First-principles data

compound	symmetry	system	method	remark	result
GeSeSnTe	-	ultrathin sheet, uniaxial strain ε_yy = -0.8%, y in-plane and ⊥ shortest lattice vector	PBE+D3(BJ)	-	energy relative to the unstrained cell 0.154 meV/atom; uniaxial stress, positive in tension -0.129 N/m
As2GaIn	Cm, monoclinic	uniaxial [010] strain of -0.8%	DFT (LDA)	-	energy relative to the unstrained cell 0.458 meV/atom; uniaxial stress, positive in tension -0.751 GPa
C5GeSi4	I-4, tetragonal	uniaxial [110] strain of -3%	PET-MAD-S 1.6+D3(BJ) (machine-learned potential)	-	energy relative to the unstrained cell 10.88 meV/atom; uniaxial stress, positive in tension -11.01 GPa
SiO2	P6222	-1% uniaxial strain along [11-20]	Vashishta (force field)	-	energy relative to the unstrained cell 0.282 meV/atom; uniaxial stress, positive in tension -0.625 GPa
InN2Sc	R-3m, rhombohedral	(0001) biaxial strain, ε = -1%	PET-OMAD-S (machine-learned potential)	-	energy relative to the unstrained cell 3.169 meV/atom; mean in-plane stress, positive in tension -4.367 GPa
hexagonal sodium antimonide	P6_3/mmc, hexagonal	+2.4% (11-20) biaxial strain, out-of-plane dimension fixed	SevenNet-l3i5 (machine-learned potential)	-	energy relative to the unstrained cell 4.536 meV/atom; mean in-plane stress, positive in tension 0.955 GPa
O8P2Zn3	C2/c, monoclinic	ε = +2.4% along [010], all other strain components zero	PET-OMat-S (machine-learned potential)	-	energy relative to the unstrained cell 2.349 meV/atom; uniaxial stress, positive in tension 2.378 GPa
MgO2Zn	P-4m2, tetragonal	(100) biaxial strain, ε = +1.2%	PET-MAD-S 1.6+D3(BJ) (machine-learned potential)	-	energy relative to the unstrained cell 2.370 meV/atom; mean in-plane stress, positive in tension 2.754 GPa
Pt2S6Sn	P-3m1, trigonal	(0001) biaxial strain, ε = +2%	PET-OMat-S+D3(BJ) (machine-learned potential)	-	energy relative to the unstrained cell 8.818 meV/atom; mean in-plane stress, positive in tension 3.671 GPa
body-centered tetragonal indium	-	(001) biaxial strain, ε = +3.6%	DFT-PBE	doubtful	energy relative to the unstrained cell 8.495 meV/atom
Ga4Se3S	R3m	-0.8% biaxial strain in the (0001) plane	BLYP+D3(BJ)	-	energy relative to the unstrained cell 0.916 meV/atom; mean in-plane stress, positive in tension -0.812 GPa
zinc-blende GeSi	F-43m, cubic	(110) biaxial strain, ε = +1.2%	DFT (LDA)	-	energy relative to the unstrained cell 3.607 meV/atom; mean in-plane stress, positive in tension 2.308 GPa
BaBiBrO2	I4mm, tetragonal	uniaxial [110] strain of -1%	PBEsol+D3(BJ)	-	energy relative to the unstrained cell 0.760 meV/atom; uniaxial stress, positive in tension -1.149 GPa
GeSi6C7	R3m	+1% uniaxial strain along [11-20], other dimensions held	PET-OMAD-S (machine-learned potential)	-	energy relative to the unstrained cell 1.441 meV/atom; uniaxial stress, positive in tension 4.391 GPa
Ba3HfZr2O9	Cmmm	-0.5% biaxial strain in the (001) plane	DFT-PBE	-	energy relative to the unstrained cell 0.914 meV/atom; mean in-plane stress, positive in tension -1.716 GPa
CdFeTe2	P-4m2, tetragonal	(001) biaxial strain, ε = +3%	MACE-MPA-0 (machine-learned potential)	-	energy relative to the unstrained cell 7.797 meV/atom; mean in-plane stress, positive in tension 1.299 GPa
Al7Au3Lu	R-3c, rhombohedral	uniaxial [11-20] strain of -0.5%	PET-OMat-S (machine-learned potential)	-	energy relative to the unstrained cell 0.197 meV/atom; uniaxial stress, positive in tension -0.699 GPa
silicon diselenide	Ibam, orthorhombic	ε = -3.6% along [001], all other strain components zero	PET-OMAD-S+D3(BJ) (machine-learned potential)	-	energy relative to the unstrained cell 11.18 meV/atom; uniaxial stress, positive in tension -4.063 GPa
FeSbO4	F222	+2.4% biaxial strain in the (100) plane	CHGNet 0.3.0 (machine-learned potential)	-	energy relative to the unstrained cell 9.080 meV/atom; mean in-plane stress, positive in tension 4.571 GPa
HfMoN2	P-3m1, trigonal	(10-10) biaxial strain, ε = -0.8%	DFT (r2SCAN)	-	energy relative to the unstrained cell 2.905 meV/atom; mean in-plane stress, positive in tension -5.401 GPa
GeSi3	C2, monoclinic	(001) biaxial strain, ε = -3%	GFN1-xTB (tight binding)	-	energy relative to the unstrained cell 17.48 meV/atom; mean in-plane stress, positive in tension -3.974 GPa
beta-silicon nitride	P6_3/m, hexagonal	uniaxial [1-100] strain of -1%	CHGNet 0.3.0 (machine-learned potential)	-	energy relative to the unstrained cell 0.755 meV/atom; uniaxial stress, positive in tension -2.221 GPa
WRuO4	Cmmm	+1.2% biaxial strain in the (001) plane	PET-MAD-S 1.6 (machine-learned potential)	-	energy relative to the unstrained cell 2.956 meV/atom; mean in-plane stress, positive in tension 3.752 GPa
N3NbTaV	P-6, hexagonal	(11-20) biaxial strain, ε = +3%	PET-OMat-S (machine-learned potential)	-	energy relative to the unstrained cell 27.76 meV/atom; mean in-plane stress, positive in tension 13.07 GPa
CsCl-type HgLi	Pm-3m, cubic	ε = +1.5% along [110], all other strain components zero	PET-OMat-S (machine-learned potential)	-	energy relative to the unstrained cell 0.803 meV/atom; uniaxial stress, positive in tension 0.909 GPa
As2In3Sb	P1, triclinic	(010) biaxial strain, ε = +2.25%	PET-OMat-S+D3(BJ) (machine-learned potential)	-	energy relative to the unstrained cell 8.429 meV/atom; mean in-plane stress, positive in tension 1.931 GPa
MoW7	C2/m, monoclinic	uniaxial [010] strain of -0.8%	SevenNet-l3i5 (machine-learned potential)	-	energy relative to the unstrained cell 0.766 meV/atom; uniaxial stress, positive in tension -1.887 GPa
GeN4SiZn2	P2_1, monoclinic	(100) biaxial strain, ε = +3%	PET-OMat-S (machine-learned potential)	-	energy relative to the unstrained cell 22.05 meV/atom; mean in-plane stress, positive in tension 10.06 GPa
Mn3Ni6InGa2	P-3m1	+2.4% biaxial strain in the (0001) plane	MACE-MPA-0 (machine-learned potential)	-	energy relative to the unstrained cell 13.44 meV/atom; mean in-plane stress, positive in tension 6.727 GPa
hexagonal-diamond germanium	P6_3/mmc, hexagonal	(0001) biaxial strain, ε = +2.4%	PET-MAD-S 1.6 (machine-learned potential)	-	energy relative to the unstrained cell 11.23 meV/atom; mean in-plane stress, positive in tension 3.113 GPa
Al6BaHfNi4	P6/mmm, hexagonal	(0001) biaxial strain, ε = -1.2%	SevenNet-0 (machine-learned potential)	-	energy relative to the unstrained cell 3.034 meV/atom; mean in-plane stress, positive in tension -2.557 GPa
beta-beryllium oxide	-	(001) biaxial strain, ε = +2%	DFT-PBE	-	energy relative to the unstrained cell 7.176 meV/atom; mean in-plane stress, positive in tension 7.776 GPa